Simulation summary

With DFT-r2SCAN, we obtain for Zr3VB8 (P6/mmm) a volume of 10 Å³/atom.
With DFT-r2SCAN, we obtain for TiWSn2 (I4/mmm) a volume of 22 Å³/atom.
With DFT-r2SCAN, we obtain for Ba3Sn3Bi4 (P21/m) a volume of 38 Å³/atom.
With DFT-r2SCAN, we obtain for Be4SiN4 (Cm) a volume of 7 Å³/atom.
With DFT-r2SCAN, we obtain for MoCuSi2 (Cm) a volume of 13 Å³/atom.
Calculations on YInW2N6 (P2_1/m) with DFT-r2SCAN yield a volume of 14 Å³/atom.
With DFT-r2SCAN, we obtain for YMo5 (P4/mmm) a volume of 17 Å³/atom.
Calculations on Al6WO12 (R-3) with DFT-HSE06 yield a volume of 9 Å³/atom.
With r2SCAN+rVV10, we obtain for Fe2Ni2PdAs4 (Pmn21) a volume of 14 Å³/atom.
Calculations on FeNbO2F4 (P1) with r2SCAN+U+rVV10 yield a volume of 13 Å³/atom.
Calculations on GaAlO3 (R-3) (no spin) with r2SCAN+U yield a volume of 9 Å³/atom.
With r2SCAN+rVV10, we obtain for FeCoRhSbAs4 (P2_1/c) a volume of 18 Å³/atom.
Calculations on TiRu2O6 (P-421m) with DFT-r2SCAN yield a volume of 10 Å³/atom.
With DFT-r2SCAN, we obtain for Ru4B (P-6m2) a volume of 12 Å³/atom.
Calculations on Mg4(BH4)(BO3)2F (C2/c) with r2SCAN+rVV10 yield a volume of 14 Å³/atom.
Calculations on Hf3MoN6 (R3) with DFT-r2SCAN yield a volume of 12 Å³/atom.